Simulation summary

HfZrO4 (space group Pc), La on Hf's site next to Mg on Hf's site, polar orthorhombic phase, Hf and Zr in alternate (001) planes, charge 0, spin 1/2, about C1 symmetry, nucleus: Zr with 7 O at 2.05 to 2.27 Å, 2.09 Å from the atom with the most spin by DFT-HSE06 (remark: a lower, rearranged state exists; the isotropic part is numerically unsure by about 3 MHz; the isotropic part lacks core polarization) => ⁹¹Zr isotropic hyperfine coupling constant 14.6 MHz
monoclinic ZrO2, Y-Cl pair (YZr–ClO), charge -1, spin 1/2, on the O site with 3 Zr at a mean 2.09 Å, about C1 symmetry, nucleus: Zr with 6 O at 2.09 to 2.29 Å and 1 Cl at 2.46 Å, with the most spin by DFT-HSE06 (remark: hardly checked against measurements for such a metal; much of the isotropic part may be the PAW potential's error; the isotropic part is numerically unsure by about 3 MHz; the orbital term is left out, and may be large; the isotropic part lacks core polarization) => ⁹¹Zr isotropic hyperfine coupling constant 60.4 MHz